Simulation summary

Calculations on Al₂MnNiO₆ [R3] with r²SCAN+U yield a G of 136 GPa and a tensile modulus of 342 GPa. With r²SCAN+rVV10, we obtain for Sm3TiBi5 [P63/mcm] a G of 31 GPa and a tensile modulus of 81 GPa. With GGA-PBE, we obtain for beryllium diboride [P6₃/mmc] a G of 185 GPa and a tensile modulus of 433 GPa. Experiment gives BeB2 (phase not stated) a shear modulus of 154 GPa (ceramic, contains small amount of Be2B, density 2.25 g/cm3). Calculations on BNNb₂ [Cmcm] with GGA-PBE yield a G of 177.5 GPa and a tensile modulus of 441 GPa. Calculations on Bi₇F₁₁O₅ [C2] with r²SCAN+rVV10 yield a G of 33 GPa and a tensile modulus of 85 GPa. With r²SCAN, we obtain for B₄Ru₂TaV₃ [Amm2] a G of 153 GPa and a tensile modulus of 387 GPa. With r²SCAN+rVV10, we obtain for Bi₃ClO₄ [P4/mmm] a G of 37 GPa and a tensile modulus of 96 GPa. Calculations on dititanium trioxide [P4̄m2] with GGA-PBE yield a G of 125 GPa and a tensile modulus of 321 GPa. Experimentally, Ti2O3 (α-Al2O3 type, R-3c) has a shear modulus of 94.51 GPa (296 K, Hill average of single-crystal constants, ultrasonic pulse).